r2SCAN meta-GGA gives ScPdPtAg in Pmmm, no. 47 a volume of 16.3 Å³/atom. r2SCAN meta-GGA predicts that Ti4VGa3 in I4/mcm, no. 140 has a shear modulus of 79.0 GPa, a Young's modulus of 196 GPa, a Poisson ratio of 0.24, a density of 5.93 g/cm³, a hydrostatic bulk modulus of 127 GPa and a universal anisotropy index of 0.26. r²SCAN+rVV10 gives Cs2TeS4 in C2/m, no. 12 a hole mass (along c) of 0.51 m_e, a hole mass (along b) of 1.2 m_e and a hole mass (normal to the bc plane) of 18 m_e. r2SCAN meta-GGA predicts that ZrTi4N6 in Cmcm, no. 63 has a resistivity times mean free path along worst axis of 43.3 ×10⁻¹⁶ Ω m². r²SCAN+U gives Ba2YFeO5 in Cmc21 a distance to the next valence band of its spin of 0.00 eV. r2SCAN meta-GGA gives Y9AlGe3S21 in R3, no. 146 a formation energy of -1.80 eV/atom. r2SCAN meta-GGA predicts that Ca2VIr3 in P63/mmc, no. 194 has an elastic constant (C11) of 279 GPa, an elastic constant (C12) of 104 GPa, an elastic constant (C13) of 107 GPa, an elastic constant (C33) of 242 GPa and an elastic constant (C44) of 37.5 GPa. r2SCAN meta-GGA gives LaAlSe2 in Pm a volume of 25.0 Å³/atom. r2SCAN meta-GGA predicts that Cu3Au3Ga in P63/m, no. 176 has a mean interband ε2 from 800 to 2500 nm of 49. r2SCAN meta-GGA gives La2PdCuGe4 in Amm2, no. 38 an electrons per atom (filled shells, Cu 3d) of 9.7, a band centre from the Fermi level (filled shells, Cu 3d) of -3.59 eV, an electrons per atom (filled shells, Ge 4s) of 1.4, a band centre from the Fermi level (filled shells, Ge 4s) of -8.71 eV, an electrons per atom (filled shells, Ge 4p) of 2.8 and a band centre from the Fermi level (filled shells, Ge 4p) of -3.03 eV. r2SCAN meta-GGA predicts that Hf3Zr3IrBi2 in P-62m has a bulk modulus of 121 GPa. r2SCAN meta-GGA gives Sc3Pd7Si4 in C2/m, no. 12 an electrons per atom (filled shells, Sc 3d) of 1.8, a band centre from the Fermi level (filled shells, Sc 3d) of -2.31 eV, an electrons per atom (filled shells, Pd 4d) of 9.3, a band centre from the Fermi level (filled shells, Pd 4d) of -3.92 eV, an electrons per atom (filled shells, Si 3p) of 3.0 and a band centre from the Fermi level (filled shells, Si 3p) of -3.74 eV.